First-principles data

silicon-I, complex of an interstitial O atom and an interstitial F atom, M_tot = 0 μ_B at q = +1, M_tot = 1 μ_B at q = 0 by HSE06 + one-dimensional multiphonon theory (remark: one charge is never the lowest (negative U); from an extrapolated curve; such values missed their lab check badly, and real capture can be far faster) → direct multiphonon capture cross-section at 150 K (electron capture at charge +1) 2.9e-14 cm²